According to r2SCAN+rVV10, Sn6AsTe3S2 (C2/m) has a band centre from the Fermi level (filled shells, S 3p) of -3.52 eV.

At the r2SCAN+rVV10 level, La4SiSeS2 (P2/m) shows a band centre from the Fermi level (filled shells, Se 4p) of -4.11 eV, an electrons per atom (filled shells, S 3p) of 4.6 and a band centre from the Fermi level (filled shells, S 3p) of -4.37 eV.

According to r2SCAN+rVV10, La4Bi2SeS (Imma) has a band centre from the Fermi level (filled shells, Bi 6p) of -2.20 eV, an electrons per atom (filled shells, Se 4p) of 4.5, a band centre from the Fermi level (filled shells, Se 4p) of -4.38 eV, an electrons per atom (filled shells, S 3p) of 4.6 and a band centre from the Fermi level (filled shells, S 3p) of -4.52 eV.

At the r2SCAN+rVV10 level, Y6Ge2As3Te (C2/m) shows a band centre from the Fermi level (filled shells, Te 5p) of -3.52 eV.

According to DFT (r2SCAN), YNi6As4 (P-6m2) has a band centre from the Fermi level (filled shells, As 4p) of -5.03 eV.

At the DFT (r2SCAN) level, Sc3ZrAs4 (Cmmm) shows a band centre from the Fermi level (filled shells, As 4p) of -3.31 eV.

At the DFT (r2SCAN) level, In2Ta2NbS6 (R32) shows a band centre from the Fermi level (filled shells, S 3p) of -3.90 eV.

According to DFT (r2SCAN), AuSn4SeS2 (P2/m) has a band centre from the Fermi level (filled shells, Se 4p) of -3.80 eV, an electrons per atom (filled shells, S 3p) of 4.5 and a band centre from the Fermi level (filled shells, S 3p) of -3.95 eV.